Simulation summary

Compound & Space group & System & Theory & Remark & Result \\
\hline
C$_{7}$H$_{3}$F$_{2}$N & P2$_{1}$/m & - & DFT (LDA) & - & average electron effective mass 2.33 m0 \\
Rh$_{4}$AuMg$_{3}$ & I4$_{1}$/amd & - & DFT-PBEsol & - & E$_{form}$ -0.3 eV atom⁻¹ \\
CrSCl & P3m1 & at 2 GPa & DFT-HSE06 & - & largest local magnetic moment (spin contribution) 2.830 Bohr magnetons \\
Ta6NiPt & Pm-3 & - & PET-OMat-S (machine-learned potential) & - & Hill-averaged shear modulus G$_{H}$ 81.66 GPa; modulus of elasticity (Hill average) 215.9 GPa; elastic constant C$_{11}$ 373.7 GPa; elastic constant C$_{12}$ 116.0 GPa; elastic constant C$_{44}$ 59.66 GPa; Hill-averaged Poisson ratio 0.322 \\
MgHfZrAg & P4mm & - & PET-MAD-S 1.6 (machine-learned potential) & without LO-TO splitting & top zone-centre optical mode 217 cm-1 \\
LaYAl2O6 & Imm2 & at 9 GPa & vdW-DF-cx & - & theoretical direct gap E$_{g}$,dir 4.080 eV \\
Hf2ZrTiN4 & Pmmm & - & PET-OMat-S (machine-learned potential) & - & incompressibility 250 GPa \\
Ba2CuO3 & Immm & +3.6% biaxial strain in the (001) plane, other dimensions held & DFT (LDA) & - & density of states within about 0.2 eV of the Fermi energy 0.115 states/eV per atom; total energy per atom referenced to zero strain 25.14 meV atom⁻¹; mean in-plane stress (negative in compression) 6.663 GPa \\
WFe$_{2}$Ni$_{5}$ & I4/mmm & - & DFT-r2SCAN & - & E$_{form}$ 0.1 eV atom⁻¹ \\
HfPd & P4/nmm & -3% biaxial strain in the (110) plane & DFT (LDA) & - & density of states within about 0.2 eV of the Fermi energy 0.813 states/eV per atom; average electron speed at the Fermi level 2.969 10⁵ m/s \\
Ti$_{2}$P$_{2}$O$_{9}$ & P2$_{1}$/c & uniaxial strain ∥ [010]: +0.8% & DFT-PBEsol & doubtful & average electron effective mass 4.55 m0 \\
Co$_{4}$CuAl$_{5}$ & P4/mmm & - & DFT-PBEsol & - & incompressibility 178 GPa \\
Rb2AuCuSe2 & C2/m & - & SG4 & - & average electron effective mass 0.33 m0 \\
Mn$_{2}$CuSnS$_{4}$ & I$\bar{4}$2m & - & DFT-r2SCAN & - & density of states within about 0.2 eV of the Fermi energy 0.447 states/eV per atom; largest local magnetic moment (spin contribution) 4.078 Bohr magnetons \\
B$_{3}$AlN$_{4}$ & Amm2 & - & PBEsol+D3 & - & cell volume per atom 7 Å³/atom \\
C$_{8}$H$_{4}$N$_{2}$ & P2$_{1}$/c & - & r²SCAN+D4 & doubtful & hole effective mass m$_{h}$* harmonically averaged over directions 2.287 m0 \\
Sc$_{2}$Si$_{4}$O$_{11}$ & P$\bar{1}$ & at 6 GPa & DD-RSH-CAM & - & theoretical bandgap energy 8.3 eV \\
MgMo$_{5}$S$_{8}$ & F$\bar{4}$3m & at the lattice parameters of MgMo$_{5}$Se$_{8}$ & DFT-PBEsol & - & Hill-averaged Poisson ratio 0.249; speed of sound (longitudinal, polycrystalline) 4.989 km s⁻¹; polycrystalline shear wave velocity 2.885 km s⁻¹; Debye characteristic temperature from elastic data 345.1 K \\
Nb$_{3}$Ni$_{2}$Si & Fd$\bar{3}$m & - & DFT-PBE & - & largest local magnetic moment (spin contribution) 0.000 Bohr magnetons \\
Fe$_{2}$Al & P$\bar{3}$m1 & - & DFT-HSE06 & - & lowest ω$_{opt}$(Γ) (< 0 if imaginary) 155.1 cm-1 \\
HfTa$_{2}$CrC$_{4}$ & C2/m & - & DFT-r2SCAN & - & cell volume per atom 11 Å³/atom \\
CaPbSeS & P4mm & - & DFT-r2SCAN & - & incompressibility 55 GPa \\
Zr$_{3}$As$_{4}$ & I$\bar{4}$3d & uniaxial strain ∥ [001]: -0.8% & DFT-r2SCAN & - & density of states within about 0.4 eV of the Fermi energy 0.210 states/eV per atom; total energy per atom referenced to zero strain 0.713 meV atom⁻¹; uniaxial stress (tension positive) -1.441 GPa \\
ZnHg4Se2Te3 & I-4m2 & -1% biaxial strain in the (001) plane & DFT-r2SCAN & - & cell volume per atom 32 Å³/atom \\